polar orthorhombic Hf0.75Zr0.25O2 (space group 29) with cation-site Al at 12.5% and compensating O vacancies on 3.12% of the O sublattice, zero stress, single Hf21Zr7Al4O62 SQS, single domain, axis 1 ∥ long axis, axis 3 ∥ P (fluorite reference) | r2SCAN meta-GGA (remark: not checked against measurements) | piezoelectric constant e33: -2.58 C/m² | piezoelectric constant e31: -2.34 C/m² | piezoelectric constant e32: -1.26 C/m² | piezoelectric constant e15: -0.09 C/m² | piezoelectric constant e24: 0.58 C/m²
wurtzite AlN with Zn on 16.7% of the cation sites and Si on 16.7% of the cation sites, (0001) film at -2% biaxial strain, one quasi-random Al32Zn8Si8N48 cell, single domain | r2SCAN+rVV10 (remark: not checked against measurements) | piezoelectric constant e33: 0.89 C/m² | piezoelectric constant e31: -0.67 C/m² | piezoelectric constant e15: -0.45 C/m² | piezoelectric constant e31,f of a clamped film: -0.89 C/m²